DFT results

When the recoil ejection of SiCl3 from the surface of initially bare Si(100), with buckled dimers (p(2×2)), then modified (added Cl: 10.2 per nm²) (kick along the outward normal to the group SiCl3 as a whole, which has 1 Si-Si bond to the surface and whose Si lies 1.03 Å below the highest atom, 1.18 nm² cell at 0 K, one trajectory after a recoil of 3.347 eV) is calculated with r²SCAN molecular dynamics, the attractive force drawing SiCl3 back to the surface after 23.68 fs is 1.83 eV/Å, the attractive force drawing SiCl3 back to the surface after 55.48 fs is 2.02 eV/Å, the attractive force drawing SiCl3 back to the surface after 91.25 fs is 1.74 eV/Å and the attractive force drawing SiCl3 back to the surface after 158.82 fs is 0.33 eV/Å.